{"formula": "Ti impurity in a Σ7 [1̄11](321) symmetric tilt boundary of FCC Ir", "case": "dopant on Ir site, 1.21 dopant atoms/nm²", "xc": "r²SCAN + Landauer transport", "remark": "this method missed its lab check on pure metals' clean boundaries; the solute hardly binds there; the solute's site lies off the boundary plane; may not be converged", "specific resistance added to the clean boundary's [fΩ m²]": 0.037, "specific resistance [fΩ m²]": 0.792, "mean electron reflection probability [%]": 61.3, "Landauer conductance per area [×10¹⁵ S/m²]": 0.7745}